r²SCAN+U predicts that the (001) surface of LaCrO3 (Pnma) (ending in 2 O over O) has a surface energy σ of 1.62 J/m2.
r²SCAN predicts that a (100)-oriented Al₄Nb₂Sc surface (I4/mmm) (outermost layer 2 Al, subsurface ScNb₂) has a surface energy σ of 2.01 J/m2.
r²SCAN predicts that a (110)-oriented Al₃Ni₂La₅ surface (Cmcm) (outermost layer La, subsurface La₂Al) has a surface energy σ of 0.89 J/m2.
r²SCAN gives a (111)-oriented B-vanadia surface (outermost layer O, subsurface O and O) a surface energy σ of 0.30 J/m2.
r²SCAN predicts that a (110)-oriented Cu₇Mn surface (Fm3̄m) (outermost layer half a layer of Cu, subsurface MnCu₃) has a surface energy σ of 1.75 J/m2.
r²SCAN gives a (101)-oriented RuNb₈ surface (I4/mmm) (outermost layer 3 Nb, subsurface Nb₂Ru) a surface energy σ of 2.62 J/m2.
r²SCAN predicts that a (101)-oriented ZnBa₂N₂ surface (I4/mmm) (outermost layer Ba, subsurface N) (remark: The ionisation energy lies outside the usual range, so it may be wrong) has a surface energy σ of 0.62 J/m2.
r²SCAN predicts that a (110)-oriented Zn₄P₆ON₁₂ surface (I4̄3m) (outermost layer half a layer of P, subsurface 2 N, Zn and P₂N₃) has a surface energy σ of 2.53 J/m2.
r²SCAN gives a (131)-oriented Sc₆N₅ surface (C2/m) (outermost layer Sc₆N₅, subsurface Sc₆N₅) a surface energy σ of 1.37 J/m2.
r²SCAN gives a (100)-oriented GaCaN surface (P4/nmm) (outermost layer half a layer of GaCaN, subsurface GaCaN) a surface energy σ of 1.00 J/m2.
r²SCAN gives the (130) surface of Hf2ZrN4 (Cmcm) (ending in N over Zr) a surface energy σ of 1.77 J/m2.
r²SCAN+rVV10 predicts that a (101̄)-oriented SnSr₂SbAs surface (P2₁/m) (outermost layer As, subsurface Sr) has a surface energy σ of 0.45 J/m2.
r²SCAN+rVV10 gives a (041)-oriented TaTe₃ surface (Cmcm) (outermost layer Te, subsurface Te, Ta and Te) a surface energy σ of 0.35 J/m2.
r²SCAN gives a (221)-oriented Ga₃Pt₅ surface (Cmmm) (outermost layer PtGa, subsurface Pt₃Ga) a surface energy σ of 1.23 J/m2.
r²SCAN predicts that a (021)-oriented Ta₄ScB₆ surface (Cmmm) (outermost layer half a layer of Sc, subsurface Ta) has a surface energy σ of 4.36 J/m2.
r²SCAN predicts that the (100) surface of Ca2Zr3O8 (C2/m) (ending in Ca over 2 O) has a surface energy σ of 0.80 J/m2.